First-principles data

Calculations on BeMg3S3Se (R3m, No. 160) with GGA-PBEsol yield a calculated density of 2.518 g/cm³, an average distance from each atom to its closest neighbor of 2.330 angstrom, a length of lattice vector a of 3.886 angstrom, a lattice constant c of 38.90 angstrom and an average of the 4 shortest interatomic distances from the Mg site of 2.450 angstrom.

Calculations on Li2PtGa (F-43m) (-1.5% biaxial strain in the (110) plane) with GGA-PBEsol yield a calculated density of 8.674 g/cm³, an average distance from each atom to its closest neighbor of 2.561 angstrom, a shortest bond length from Pt to its first coordination sphere of 2.569 angstrom, a distance from Pt to its farthest first-shell neighbor of 2.607 angstrom and a lattice strain perpendicular to the (110) planes of 1.049 %.